[PBEsol] ZrHfO4 (zirconium hafnium oxide) (P21/m, #11): atomic volume = 11.5 Å³/atom